Computed values

wet-etch step in which HF in water breaks the In-As bond of the InAs cluster model In(OH)2(H2O)-AsH2, no further explicit waters, etchant at 1 mol/L, a path on which the metal first binds the new group by DLPNO-CCSD(T)/CBS//B3LYP-D4 plus ωB97M-V/SMD solvation (remark: this method missed its lab check; the change with temperature is unreliable; the metal has fewer neighbors than in many solids, so may react far more easily than its film; the metal may hold too few waters; ωB97M-V's barriers on metals are below measured ones) => log10(k_Eyring/s⁻¹) per bond at 80 °C with 1 mol/L etchant -5.8
Si–O bond cleavage by H3PO4 in the low-k organosilicate cluster model Si(CH3)F2-OSiH3 in aqueous solution, 3 further explicit waters, etchant at 1 mol/L, associative path by r2SCAN-D4/SMD//B3LYP-D4 (remark: this method missed its lab check; the change with temperature is unreliable) => log10(k_Eyring/s⁻¹) per bond at 80 °C with 1 mol/L etchant 2.6, log10(k_Eyring/s⁻¹) per bond at 160 °C with 1 mol/L etchant 2.5
aqueous cleavage of the Si-Cl bond of Si(SiH3)3-Cl (a cluster model of silicon after a halogen's etch) by HO2⁻ (keeping its O-O bond), 3 further explicit waters, etchant at 1 mol/L, associative path by PBE0-D3(BJ)/SMD//B3LYP-D4 (remark: this method missed its lab check; the change with temperature is unreliable; rough, as its top isn't a saddle) => log10(k_Eyring/s⁻¹) per bond at 80 °C with 1 mol/L etchant 8.0
aqueous-phase hydrolysis of the Si-N linkage by H3O⁺ in the SiF3-N(CH3)SiH3 cluster representing SiCN, 3 further explicit waters, etchant at 1 mol/L, associative path by ωB97M-V/C-PCM//B3LYP-D4 (remark: this method missed its lab check; the change with temperature is unreliable; ωB97M-V's Si-N barriers are far below those from measured etch rates) => log10(k_Eyring/s⁻¹) per bond at 80 °C with 1 mol/L etchant 0.2, log10(k_Eyring/s⁻¹) per bond at 160 °C with 1 mol/L etchant 0.6
wet-etch step in which H3PO4 in water breaks the Si-O bond of the SiO2 cluster model Si(OSiH3)F2-OSiH3, 1 further explicit water, etchant at 1 mol/L, associative path by LC-ωPBE-D3(BJ)/SMD//B3LYP-D4 (remark: this method missed its lab check; the change with temperature is unreliable) => log10(k_Eyring/s⁻¹) per bond at 80 °C with 1 mol/L etchant 3.9, log10(k_Eyring/s⁻¹) per bond at 160 °C with 1 mol/L etchant 3.7
Ge–Ge bond-breaking reaction of N(CH3)4⁺/OH⁻ with Ge(GeH3)3-GeH3, a cluster model for germanium, in water, 3 further explicit waters, etchant at 1 mol/L, its parts already together, direct path with no adduct by LC-ωPBE-D3(BJ)/SMD//B3LYP-D4 (remark: this method missed its lab check; the change with temperature is unreliable; ωB97M-V's barriers for Ge and SiGe are far above those from measured etch rates) => log10 of the pseudo-first-order Eyring rate constant per bond in s⁻¹ at 80 °C and 1 mol/L preassociated etchant -6.2
cleavage of Ge–O in Ge(GeH3)(OH)2–OGeH3 by H3PO4 (aq.), native Ge oxide cluster model, 3 further explicit waters, etchant at 1 mol/L, associative path by PBE0-D3(BJ)/SMD//B3LYP-D4 (remark: this method missed its lab check; the change with temperature is unreliable) => log10(k_Eyring/s⁻¹) per bond at 80 °C with 1 mol/L etchant 4.4, log10(k_Eyring/s⁻¹) per bond at 160 °C with 1 mol/L etchant 3.8
aqueous cleavage of the Ge-Ge bond of GeH3-GeH3 (a cluster model of germanium) by F⁻ with NH4⁺, 3 further explicit waters, etchant at 1 mol/L, its parts already together, direct path with no adduct by LC-ωPBE-D3(BJ)/SMD//B3LYP-D4 (remark: this method missed its lab check; the change with temperature is unreliable; ωB97M-V's barriers for Ge and SiGe are far above those from measured etch rates) => log10 of the pseudo-first-order Eyring rate constant per bond in s⁻¹ at 80 °C and 1 mol/L preassociated etchant -12.4
the aqueous cleavage of the Si-O bond of Si(CH2OH)(OH)2-OSiH3 (a cluster model of a low-k film or a silane's monolayer) by HF with H3O⁺, 3 further explicit waters, etchant at 1 mol/L, its parts already together, associative path by r2SCAN-D4/SMD//B3LYP-D4 (remark: this method missed its lab check; the change with temperature is unreliable) => log10 of the pseudo-first-order Eyring rate constant per bond in s⁻¹ at 80 °C and 1 mol/L preassociated etchant 5.2
aqueous PAA oxidation of the Si-C bond of Si(OH)2F-CH2SiH3, cluster model of SiC or SiCO, 3 further explicit waters, etchant at 1 mol/L, multistep oxidation by r2SCAN-D4/SMD//B3LYP-D4 (remark: this method missed its lab check; the change with temperature is unreliable) => log10(k_Eyring/s⁻¹) per bond at 80 °C with 1 mol/L etchant -2.0
the aqueous cleavage of the Si-O bond of Si(CH3)2(OH)-OH (a cluster model of a low-k organosilicate) by water (helped by H3PO4), 3 further explicit waters, etchant at 1 mol/L, direct path with no adduct by r2SCAN-D4/SMD//B3LYP-D4 (remark: this method missed its lab check; the change with temperature is unreliable) => log10(k_Eyring/s⁻¹) per bond at 80 °C with 1 mol/L etchant -1.0, log10(k_Eyring/s⁻¹) per bond at 160 °C with 1 mol/L etchant -0.1
aqueous cleavage of the Si-Si bond of SiH2-SiH2 in the ring SiH2(SiH2)5 (a cluster model of amorphous silicon) by HF, 3 further explicit waters, etchant at 1 mol/L, associative path by PBE0-D3(BJ)/SMD//B3LYP-D4 (remark: this method missed its lab check; the change with temperature is unreliable) => log10(k_Eyring/s⁻¹) per bond at 80 °C with 1 mol/L etchant -4.1
the aqueous cleavage of the Ge-H bond of GeH2(GeH3)-H (a cluster model of germanium) by HF2⁻ with NH4⁺, 3 further explicit waters, etchant at 1 mol/L, its parts already together, direct path with no adduct by r2SCAN-D4/SMD//B3LYP-D4 (remark: this method missed its lab check; the change with temperature is unreliable; ωB97M-V's barriers for Ge and SiGe are far above those from measured etch rates) => log10 of the pseudo-first-order Eyring rate constant per bond in s⁻¹ at 80 °C and 1 mol/L preassociated etchant -5.4
wet-etch step in which HCl in water breaks the Nb-O bond of the Nb2O5 cluster model NbO(OH)2-ONbO(OH)2, 3 further explicit waters, etchant at 1 mol/L, its parts already together, a path on which the metal first binds the new group by ωB97M-V/C-PCM//B3LYP-D4 (remark: this method missed its lab check; the change with temperature is unreliable; the metal has fewer neighbors than in many solids, so may react far more easily than its film; the metal may hold too few waters; ωB97M-V's barriers on metals are below measured ones; forms with a further bridge, which can be much lower, were left out) => log10 of the pseudo-first-order Eyring rate constant per bond in s⁻¹ at 80 °C and 1 mol/L preassociated etchant 6.5
aqueous-phase hydrolysis of the Ge-O linkage by H3O⁺ in the Ge(OH)-OGeOH cluster representing GeO, 3 further explicit waters, etchant at 1 mol/L, associative path by LC-ωPBE-D3(BJ)/SMD//B3LYP-D4 (remark: this method missed its lab check; the change with temperature is unreliable) => log10(k_Eyring/s⁻¹) per bond at 80 °C with 1 mol/L etchant 6.8, log10(k_Eyring/s⁻¹) per bond at 160 °C with 1 mol/L etchant 5.9
the aqueous cleavage of the Si-H bond of SiH2(GeH3)-H (a cluster model of SiGe) by NH2O⁻, 3 further explicit waters, etchant at 1 mol/L, associative path by DLPNO-CCSD(T)/CBS//B3LYP-D4 plus ωB97M-V/SMD solvation (remark: this method missed its lab check; the change with temperature is unreliable) => log10(k_Eyring/s⁻¹) per bond at 80 °C with 1 mol/L etchant -0.6
OH⁻ attack on an AlF2(H2O)-NHAl(OH)2(H2O) cluster representing AlN with Al–N bond rupture in aqueous medium, 3 further explicit waters, etchant at 1 mol/L, hydrolysis by r2SCAN-D4/SMD//B3LYP-D4 (remark: this method missed its lab check; the change with temperature is unreliable; the metal has fewer neighbors than in many solids, so may react far more easily than its film; the metal may hold too few waters; ωB97M-V's barriers on metals are below measured ones; forms with a further bridge, which can be much lower, were left out) => log10(k_Eyring/s⁻¹) per bond at 80 °C with 1 mol/L etchant 7.2
aqueous-phase Si–N bond cleavage of Si(OSiH3)2(NH2)–NHSiH3 (silicon oxynitride cluster) by HF alongside HCl, 3 further explicit waters, etchant at 1 mol/L, its parts already together, associative path by ωB97M-V/C-PCM//B3LYP-D4 (remark: this method missed its lab check; the change with temperature is unreliable; probably overstates the barrier, as another protonated group would leave first; another path, with a much lower barrier, may be taken instead; ωB97M-V's Si-N barriers are far below those from measured etch rates) => log10 of the pseudo-first-order Eyring rate constant per bond in s⁻¹ at 80 °C and 1 mol/L preassociated etchant 8.6
the aqueous cleavage of the Ge-O bond of GeF3-OSi(OH)3 (a cluster model of a silicate of Ge) by HCl, 3 further explicit waters, etchant at 1 mol/L, its parts already together, associative path by ωB97M-V/C-PCM//B3LYP-D4 (remark: this method missed its lab check; the change with temperature is unreliable) => log10 of the pseudo-first-order Eyring rate constant per bond in s⁻¹ at 80 °C and 1 mol/L preassociated etchant 6.6
wet-etch step in which H3PO4 in water breaks the In-As bond of the InAs cluster model InCl2(H2O)-AsH2, 3 further explicit waters, etchant at 1 mol/L, a path on which the metal first binds the new group by LC-ωPBE-D3(BJ)/SMD//B3LYP-D4 (remark: this method missed its lab check; the change with temperature is unreliable; the metal has fewer neighbors than in many solids, so may react far more easily than its film; the metal may hold too few waters; ωB97M-V's barriers on metals are below measured ones) => log10(k_Eyring/s⁻¹) per bond at 80 °C with 1 mol/L etchant 4.0
aqueous-phase Si–N bond cleavage of Si(OSiH3)3–NHSiH3 (silicon oxynitride cluster) by HF alongside H3PO4, 3 further explicit waters, etchant at 1 mol/L, its parts already together, associative path by r2SCAN-D4/SMD//B3LYP-D4 (remark: this method missed its lab check; the change with temperature is unreliable; ωB97M-V's Si-N barriers are far below those from measured etch rates) => log10 of the pseudo-first-order Eyring rate constant per bond in s⁻¹ at 80 °C and 1 mol/L preassociated etchant 3.5, log10 of the pseudo-first-order Eyring rate constant per bond in s⁻¹ at 160 °C and 1 mol/L preassociated etchant 3.1
reaction SiH(SiH3)2-SiH3 + H2O (Si-Si cleavage, aqueous, Si cluster model), 1 further explicit water, in pure water, direct path with no adduct by LC-ωPBE-D3(BJ)/SMD//B3LYP-D4 (remark: this method missed its lab check; the change with temperature is unreliable; a structure keeps a stray imaginary mode) => log10 of the reaction rate per bond in 1/s from the Eyring equation for pure water at 80 °C -14.4, log10 of the reaction rate per bond in 1/s from the Eyring equation for pure water at 160 °C -10.6
the aqueous oxidation of the Si-Ge bond of Si(GeH3)(OH)2-GeH3 (a cluster model of SiGe) by H2SO5, 3 further explicit waters, etchant at 1 mol/L, its parts already together, multistep oxidation by PBE0-D3(BJ)/SMD//B3LYP-D4 (remark: this method missed its lab check; the change with temperature is unreliable; ωB97M-V's barriers for Ge and SiGe are far above those from measured etch rates) => log10 of the pseudo-first-order Eyring rate constant per bond in s⁻¹ at 80 °C and 1 mol/L preassociated etchant 1.2, log10 of the pseudo-first-order Eyring rate constant per bond in s⁻¹ at 130 °C and 1 mol/L preassociated etchant 1.5
reaction of OH⁻(aq) with the low-k SiOCH model cluster Si(CH3)(OH)2-OSiH3 that cleaves the Si–O bond, no further explicit waters, etchant at 1 mol/L, associative path by PBE0-D3(BJ)/SMD//B3LYP-D4 (remark: this method missed its lab check; the change with temperature is unreliable; with so few waters the barrier may be far off) => log10(k_Eyring/s⁻¹) per bond at 80 °C with 1 mol/L etchant 3.5
the aqueous cleavage of the Si-O bond of SiH2(GeH3)-OH (a cluster model of SiGe) by OH⁻, 3 further explicit waters, etchant at 1 mol/L, associative path by PBE0-D3(BJ)/SMD//B3LYP-D4 (remark: this method missed its lab check; the change with temperature is unreliable) => log10(k_Eyring/s⁻¹) per bond at 80 °C with 1 mol/L etchant 3.7
Si-Si bond oxidation of SiH3-SiH3 (silicon cluster model) by Cl2 in aqueous solution, 3 further explicit waters, etchant at 1 mol/L, one-step oxidation by ωB97M-V/C-PCM//B3LYP-D4 (remark: this method missed its lab check; the change with temperature is unreliable) => log10(k_Eyring/s⁻¹) per bond at 80 °C with 1 mol/L etchant -3.4
aqueous hydrolysis of the Si–N bond in the silicon nitride cluster model Si(NHSiH3)2F–NHSiH3, assisted by acetic acid, 3 further explicit waters, etchant at 1 mol/L, associative path by PBE0-D3(BJ)/SMD//B3LYP-D4 (remark: this method missed its lab check; the change with temperature is unreliable; ωB97M-V's Si-N barriers are far below those from measured etch rates) => log10(k_Eyring/s⁻¹) per bond at 80 °C with 1 mol/L etchant 4.5
aqueous Si–Ge oxidation reaction between H2O2 and the Si(OH)F2–GeH3 molecular cluster model of SiGe, 3 further explicit waters, etchant at 1 mol/L, multistep oxidation by PBE0-D3(BJ)/SMD//B3LYP-D4 (remark: this method missed its lab check; the change with temperature is unreliable; ωB97M-V's barriers for Ge and SiGe are far above those from measured etch rates) => log10(k_Eyring/s⁻¹) per bond at 80 °C with 1 mol/L etchant 3.1
the aqueous cleavage of the Si-O bond of Si(OH)F2-OSiH3 (a cluster model of SiO2) by H3PO4, 2 further explicit waters, etchant at 1 mol/L, associative path by ωB97M-V/C-PCM//B3LYP-D4 (remark: this method missed its lab check; the change with temperature is unreliable) => log10(k_Eyring/s⁻¹) per bond at 80 °C with 1 mol/L etchant 4.1, log10(k_Eyring/s⁻¹) per bond at 160 °C with 1 mol/L etchant 3.9
the aqueous cleavage of the Si-H bond of Si(OSiH3)2(SiH3)-H (a cluster model of silicon's native oxide) by water (helped by H3PO4), 3 further explicit waters, etchant at 1 mol/L, associative path by r2SCAN-D4/SMD//B3LYP-D4 (remark: this method missed its lab check; the change with temperature is unreliable) => log10(k_Eyring/s⁻¹) per bond at 80 °C with 1 mol/L etchant -0.8, log10(k_Eyring/s⁻¹) per bond at 160 °C with 1 mol/L etchant -0.4
aqueous cleavage of the Si-H bond of Si-H on the dimer of a nine-atom cage cut from Si(100) and capped with H (a cluster model of silicon) by F⁻, 3 further explicit waters, etchant at 1 mol/L, associative path by ωB97M-V/SMD//B3LYP-D4 (remark: this method missed its lab check) => log10(k_Eyring/s⁻¹) per bond at 25 °C with 1 mol/L etchant -11.5, base-10 logarithm of the second-order rate constant per bond in L/(mol·s) from the Eyring equation at 25 °C and infinite dilution -11.5
Si-H bond oxidation by aqueous peracetic acid (Si cluster model Si(SiH3)(OH)2-H), 3 further explicit waters, etchant at 1 mol/L, multistep oxidation by ωB97M-V/SMD//B3LYP-D4 (remark: this method missed its lab check; the change with temperature is unreliable) => log10(k_Eyring/s⁻¹) per bond at 80 °C with 1 mol/L etchant -3.6